Formula, Symmetry, Functional, Remark, Schottky formation energy per f.u. (isolated vacancies) [eV], Antisite pair formation energy (non-interacting defects) [eV], Li Frenkel pair formation energy for well-separated defects [eV], Al Frenkel pair formation energy for well-separated defects [eV]
lithium aluminide, Fd-3m, PBEsol, not checked against measurements, 0.40, 0.69, 1.90, 3.08